DFT (r2SCAN) gives ordered AgGaS1.5Te0.5 in C2 (+0.75% biaxial strain in the (010) plane) (remark: without LO-TO splitting) a highest Γ-point phonon frequency of 339 1/cm.
PET-OMAD-S (machine-learned potential) predicts that CdCN2 in R-3m (+3.6% shear strain between [11-20] and [1-100]) (remark: without LO-TO splitting) has a highest Γ-point phonon frequency of 2032 1/cm.